Simulation summary

* monoclinic gallium(III) oxide, oxygen divacancy (Vac_O–Vac_O), at O sites with 3 Ga neighbors (average 1.91 Å) and 3 Ga neighbors (average 1.87 Å), spin moment 1 μB in the +3 charge state and 0 μB in the +2 charge state, with the +3 charge state in a metastable structure: HSE06 (remark: one charge is never the lowest (negative U); the pair isn't bound at some charges; such values missed their lab check) reorganization energy in charge state +3, from the optimized geometry of charge state +2 1.21 eV, Huang–Rhys factor S for relaxation in charge state +3 from the geometry of charge state +2 50, ħω_eff, charge state q = +3, along the +3/+2 configuration coordinate 20 meV, reorganization energy in charge state +2, from the optimized geometry of charge state +3 1.56 eV, Huang–Rhys factor S for relaxation in charge state +2 from the geometry of charge state +3 54, ħω_eff, charge state q = +2, along the +3/+2 configuration coordinate 25 meV